First-principles data

ordered Ta0.5Nb0.5N (space group P-6m2, hexagonal) was studied in GGA-PBEsol, where its computed HOMO-LUMO gap equals 0.000 eV.

Within revTPSS, Ti replacing Zr in zirconium silicon sulfide (space group P4/nmm, tetragonal) (biaxial ε∥ = -2.4% on (001), doping level 1/8) is found to have a computed HOMO-LUMO gap of 0.000 eV.

Within HSE, a neutral Ga monovacancy (site 4 of 5) in AlGa5P3Sb3 (space group P3m1, trigonal) (36-atom supercell) (remark: doubtful: the step to a band edge, which was taken from another method's bands, may not hold here) is found to have a computed HOMO-LUMO gap of 0.000 eV.

Within RPBE, a neutral interstitial H atom in ordered Si0.5Ge0.5 (space group Imm2, orthorhombic) (32-atom supercell) is found to have a computed HOMO-LUMO gap of 0.000 eV.